Calculated properties

Compound & Space group & Case & Method & Result \\
\hline
Na2WTcO6 & P-1 & - & r2SCAN+U & crystallographic density D$_x$ 5.71 g/cc; formation energy with respect to competing phases 73 meV atom⁻¹ \\
VPdSiO$_5$ & Cmme & - & r2SCAN+U & formation energy -2.1 eV atom⁻¹ \\
GeSeS & Pmm2 & gap: HSE06, wavelength: 589, thickness: 500 & r2SCAN+rVV10 with independent particles and HSE06's gap, where absorption reaches 1 per μm & optical absorption edge taken at α = 1 μm⁻¹ 1.83 eV \\
HfSr$_2$Se$_4$ & Pbam & - & DFT-HSE06 & calculated E$_{gap}$ 1.8 eV \\
thortveitite-type manganese(II) pyrophosphate & C2/m & - & r2SCAN+U & bulk modulus B$_0$ 126 GPa \\
ZrScCl$_6$ & Pmma & - & r2SCAN+rVV10 & mean atomic volume 26 Å3/atom \\
AuTlBr$_4$ & C2/m & - & r2SCAN+rVV10 & mean atomic volume 32 Å3/atom \\
NaGeB$_3$ & Cm & - & DFT-r2SCAN & crystallographic density D$_x$ 3.43 g/cc; formation energy with respect to competing phases 19 meV atom⁻¹; atomization energy per atom 4.82 eV atom⁻¹ \\